Calculated properties

[HSE06 with spin–orbit coupling] interface of InAs with In0.1875Al0.8125P0.25Sb0.75, pseudomorphic on InAs(001): conduction band offset of In0.1875Al0.8125P0.25Sb0.75 with respect to InAs = 1.159 eV, valence band offset of InAs with respect to In0.1875Al0.8125P0.25Sb0.75 = -0.143 eV, calculated E_g(InAs) = 0.300 eV, calculated E_g(In0.1875Al0.8125P0.25Sb0.75) = 1.315 eV
[r²SCAN] Os on β-Ga2O3(100): interfacial energy = 3.62 J/m2
[r²SCAN] S in place of C at the interface of TiC(111) on 4H-SiC(0001), 3.05×10¹⁴ per cm² (remark: the cell has a built-in field; a lone dopant may differ; an idealized interface; this method failed its lab check on Si and Ge): Φ_Bn = 0.97 eV, SBH for holes = 1.63 eV
[r2SCAN with HSE06 band edges] Be5Au on Si(001) (remark: this method failed its lab check): Schottky barrier height for electrons = 0.54 eV, Schottky barrier height for holes = 0.58 eV